CH4 adsorbed on dried amorphous SiO2, with strained, exposed Si and 1.4 free OH per nm², coverage 0.69 per nm², intact
functional: r²SCAN+rVV10
remark: this method missed its lab check; one small patch, and a learned potential made the glass; the surface is metastable, as it has a lower form
ΔE_ads (negative means binding): -0.26 eV